Calculated properties

| formula | symmetry | system | functional | volume per atom [Å³/atom] |
|---|---|---|---|---|
| orthorhombic AgPS | #62 | pressure: 1.5 GPa | HSE | 20.4 |